DFT results

reaction of [Fe(H₂O)₆]³⁺ with NO₃⁻ in water to give [Fe(NO₃)(H₂O)₅]²⁺ and H₂O, ligand, in any protonation state: nitrate by r²SCAN-D4/SMD//B3LYP-D4 with no outer waters (remark: the same calculation in ωB97M-V/SMD missed its lab check; the method's mean absolute error on like measurements is 8.8 log units) -> common logarithm of the equilibrium binding constant at 25 °C 7.4